Computed values

rhombohedral NbMoAs2S4 (0001) surface (R3m) | DFT (r2SCAN) | surface energy: 0.0 J/m²
orthorhombic HfBeBi (010) surface (Cmcm) | r2SCAN+rVV10 | surface energy: 0.2 J/m²
hexagonal CaLaNi4 (10-10) surface (P63mc), spin-restricted | DFT (r2SCAN) | surface energy: 1.0 J/m²
orthorhombic RaNiSi (100) surface (Cmce), spin-restricted | DFT (r2SCAN) | surface energy: 0.4 J/m²
CsCl-type PdBe (211) surface | DFT (r2SCAN) | surface energy: 1.9 J/m²
tetragonal Yb2Pd2Cd (100) surface (P4/mbm) | r2SCAN+rVV10 | surface energy: 1.3 J/m²
orthorhombic LiMo2Ni6 (010) surface (Immm), alternate slab termination, spin-restricted | DFT (r2SCAN) | surface energy: 1.3 J/m²
L12 Zr3Al (211) surface | r2SCAN+rVV10 | surface energy: 2.1 J/m²
CsCo2P2 (I4/mmm), (001) surface, another cut, no spin | r2SCAN+rVV10 | surface energy: 0.9 J/m²
tetragonal NaHf4P5 (001) surface (I4/m) | DFT (r2SCAN) | surface energy: 0.7 J/m²
hexagonal YIr3B2 (10-10) surface (P6/mmm) | r2SCAN+rVV10 | surface energy: 2.7 J/m²
cubic PdCdSb (110) surface (F-43m) | DFT (PBE) | surface energy: 0.7 J/m²